Computed values

tetragonal BeTe2Zn (space group P-4m2, No. 115), +1.6% strain along the [110] axis, no transverse cell relaxation
functional: PBEsol
computed smallest direct gap: 1.934 eV

Y2AsO2 (space group I4/mmm)
functional: SCAN+rVV10
formation enthalpy: -3.04 eV/atom

tetragonal magnesium gallium selenide (MgGa2Se4) (space group I-42m, No. 121)
functional: PBEsol
elastic constant C33: 46.86 GPa
elastic constant C44: 20.00 GPa
Poisson's ratio (Hill): 0.297
polycrystalline longitudinal sound velocity: 3.710 km/s
transverse sound velocity vt of the polycrystalline aggregate: 1.993 km/s
elastic Debye temperature θD: 227.6 K

Li2MgGeSe3S (space group P1)
functional: N12
average volume per atom: 23.0 Å³/atom

orthorhombic phosphorus trifluoride (PF3) (space group Ama2, No. 40), at a pressure of 1.5 GPa
functional: r²SCAN+D3(BJ)
D_calc: 2.436 g/cc
nearest-neighbor distance averaged over all atoms: 1.581 angstrom
shortest P–neighbor distance in the first coordination shell: 1.580 angstrom
maximum first-shell bond length around phosphorus: 1.584 angstrom

monoclinic Cu4S6SiSn (space group Cm, No. 8)
functional: PBEsol+D3
enthalpy of mixing ΔH_mix from the Cmc21 end members Cu2SiS3 and Cu2SnS3: 7.338 meV/atom

cubic Cu4InLa (space group F-43m, No. 216), (001) biaxial strain, ε = -1%
functional: r²SCAN
lowest ω_opt(Γ) (< 0 if imaginary): 101.2 cm-1

laitakarite (Bi4Se3), (0001) biaxial strain, ε = +1%
functional: rVV10
lowest ω_opt(Γ) (< 0 if imaginary): 25.36 cm-1

cubic Hf2RhZn (space group Fm-3m, No. 225)
functional: optPBE-vdW
average volume per atom: 17.9 Å³/atom

trigonal CaIInO6 (space group P312, No. 149)
functional: r²SCAN+D3(BJ)-ATM
remark: without LO-TO splitting
maximum zone-center phonon frequency (no LO-TO splitting): 704 cm-1

rhombohedral Cd3S2Se2Zn (space group R3m, No. 160)
functional: r²SCAN
lowest ω_opt(Γ) (< 0 if imaginary): 28.59 cm-1

cubic CaCsH6Ir (space group F-43m, No. 216)
functional: LDA
remark: doubtful
directionally averaged hole effective mass (harmonic mean): 7.550 m0